Within r2SCAN meta-GGA, Au solute atom in the Σ9 (221)/[11̄0] symmetric tilt GB of face-centred cubic Cu (substituting for Cu 2.2 Å from the boundary plane, one solute atom per 0.77 nm²) (remark: this method missed its lab check) is found to have a segregation energy from a substitutional site in bulk Cu (negative if bound) of -0.11 eV.

Within r2SCAN meta-GGA, interfacial Zn in the Cu(111)/bcc-Ta(110) coincidence-lattice supercell (substituting on the most open Cu site, one solute atom per 0.78 nm², matched at 14:10 surface cells, rotated by 10.2°, Ta strained by 3.1% and -2.7%) (remark: not checked against measurements; an idealized interface, with no sites tried inside the Ta) is found to have a segregation energy from a substitutional site in bulk Cu (negative if bound) of 0.01 eV.

F at the Cu(111)/TiN(111) coincidence interface with N-terminated TiN (one solute atom per 0.66 nm², matched at 4:3 surface cells, rotated by 30°, TiN strained by -2.4% and -2.4%) was studied in r2SCAN meta-GGA (remark: not checked against measurements; an idealized interface, with no sites tried inside the TiN), where its segregation energy from a substitutional site in bulk Cu (negative if bound) (most stable site) equals -0.87 eV.

Within DFT (PBEsol), S at the Cu(111)/Ta-terminated rock-salt TaN(111) coincidence interface (one solute atom per 0.72 nm², matched at 13:9 surface cells, rotated by 13.9°, TaN strained by -2.3% and -2.3%) (remark: not checked against measurements; an idealized interface, with no sites tried inside the TaN; the partner has distorted) is found to have a segregation energy from a substitutional site in bulk Cu (negative if bound) (most stable site) of -1.11 eV.